Simulation summary

crystal & system & functional & remark & result \\
\hline
Fm-3m MgS(100) on Pna21 BiInO3(110) & - & r²SCAN+rVV10 & - & ideal work of separation (W_sep) 0.77 J/m2; shortest interatomic distance across the interface 1.97 angstrom; potential step due to the interface dipole 0.37 eV \\
interface between palladium monosilicide and silicon(001), with F segregated at the interface & - & DFT-r2SCAN & - & γ_int 0.27 J/m2 \\
Nb on c-BN(110) & - & r²SCAN with HSE06 band edges & this method failed its lab check & φBn 3.07 eV; φBp 2.71 eV \\
I-4 ZnAl2Se4(100) on Pm-3m CsPbF3(100) & - & r²SCAN+rVV10 & - & ideal work of separation (W_sep) 0.15 J/m2; shortest interatomic distance across the interface 3.03 angstrom; potential step due to the interface dipole 0.21 eV \\
Zr₀.₉Si₀.₁O₁.₂₂N₀.₅₂/4H-SiC insulator-semiconductor interface & - & dielectric-dependent PBE0 & a learned potential made the glass & calculated forbidden gap width of the dielectric 4.060 eV \\
Hg₀.₃₇₅Cd₀.₁₂₅Mg₀.₅S/GaPSb (Sb content 25%) interface grown on MgS₀.₈₇₅Se₀.₁₂₅(110) & - & HSE06 + spin-orbit coupling & this method failed a lab check: barrier for electrons & band offset CBM(GaP₀.₇₅Sb₀.₂₅) − CBM(Hg₀.₃₇₅Cd₀.₁₂₅Mg₀.₅S) 0.701 eV \\
P6/mmm TaB2(10-12) on P4/nmm SrTiN2(001) & - & r²SCAN+rVV10 & this method failed a lab check: work of separation & ideal work of separation (W_sep) 1.94 J/m2 \\
Ia-3 Sc2O3(100) on I4/mmm Ca2ZnN2(001) & - & r²SCAN+rVV10 with HSE06 band edges & - & band offset VBM(Sc₂O₃) − VBM(Ca₂ZnN₂) -3.41 eV; band offset CBM(Sc₂O₃) − CBM(Ca₂ZnN₂) 0.67 eV \\
Sc2Pt on AlN(10-10) & - & r²SCAN with HSE06 band edges & this method failed its lab check & φBn 1.97 eV; φBp 3.64 eV \\
tetragonal Cu₂ZnSiTe₄(001)/tetragonal actinium oxychloride (001) junction & - & r²SCAN+rVV10 & - & ideal work of separation (W_sep) 0.47 J/m2; shortest interatomic distance across the interface 2.40 angstrom; potential step due to the interface dipole 0.13 eV \\
interface between crystalline beryllium and alumina, with 4.5 O/nm² at the interface & - & DFT-r2SCAN & a learned potential made the glass; this method failed its lab check & effective workfunction Φ_eff 3.728 eV \\
tetragonal TiGa₃(001)/fluorite calcium fluoride (110) junction & - & r²SCAN+rVV10 & this method failed a lab check: work of separation & ideal work of separation (W_sep) 0.73 J/m2 \\
I-42d CuBSe2(110) on R-3m RbLuS2(10-14) & - & r²SCAN+rVV10 & - & ideal work of separation (W_sep) 0.34 J/m2; shortest interatomic distance across the interface 2.25 angstrom; potential step due to the interface dipole 0.61 eV \\
Ga₀.₇Al₀.₃O₁.₅/4H-SiC insulator-semiconductor interface & - & r²SCAN with hybrid band edges & a learned potential made the glass & band offset VBM(4H-SiC) − VBM(Ga₀.₇Al₀.₃O₁.₅) 2.746 eV \\
Cmcm ZrSi2(010) on P-31m PbSb2O6(10-12) & - & r²SCAN+rVV10 with HSE06 band edges & this method failed a lab check: a barrier's change between two metals on one substrate & φBn 0.10 eV; φBp 3.11 eV \\
tungsten disilicide (110)/ML gallium selenide & - & r²SCAN+rVV10 & - & energy per unit area to separate the interface into unrelaxed slabs 0.627 J/m2; interfacial separation d_int 2.857 angstrom; work function Φ of the contact 4.309 eV; vacuum level shift on adding the 2D layer -0.284 eV \\
monolayer PdSe2 on Re(10-10) & - & r²SCAN+rVV10 with HSE06 band edges & the sheet didn't stay whole; this method failed a lab check: a barrier's change between two contacts, against spectra & φBn 1.288 eV; φBp 0.957 eV \\
interface between magnesium diboride and zinc oxide (000-1) & - & DFT-r2SCAN & - & γ_int -2.68 J/m2 \\
NbGe2 on ZnO(10-10) & - & DFT-r2SCAN & - & γ_int 0.86 J/m2 \\
Im-3m Ta(100) on Pmn21 Cu2MgSiSe4(010) & - & r²SCAN+rVV10 with HSE06 band edges & this method failed a lab check: a barrier's change between two metals on one substrate & φBn 1.03 eV; φBp 1.08 eV \\
substitutional B on the Si site at the ZrSi₂(010)/Si(001) interface & 1.69×10¹⁴ cm⁻² & DFT-r2SCAN & a lone dopant may differ; an idealized interface; this method failed its lab check & n-type SBH modulation by the interfacial dopant, relative to the undoped contact 0.32 eV \\
rutile iridium oxide (100)/tetragonal Hf₅Te₄(110) junction & - & r²SCAN+rVV10 & - & ideal work of separation (W_sep) 2.49 J/m2; shortest interatomic distance across the interface 1.95 angstrom; work function of IrO₂ minus that of Hf₅Te₄ 2.67 eV \\
tetragonal tungsten disilicide (001) deposited on cubic calcium telluride (100) & - & r²SCAN+rVV10 with HSE06 band edges & this method failed a lab check: a barrier's change between two metals on one substrate & φBn 0.45 eV; φBp 1.57 eV \\
P-4m2 AlInAs2(100) [zincblende (110)] on P-4m2 AlGaAs2(112) [zincblende (110)], fit 4 & - & r²SCAN+rVV10 & not checked against measurements & band offset VBM(AlInAs₂) − VBM(AlGaAs₂) 0.13 eV; band offset CBM(AlInAs₂) − CBM(AlGaAs₂) -0.11 eV \\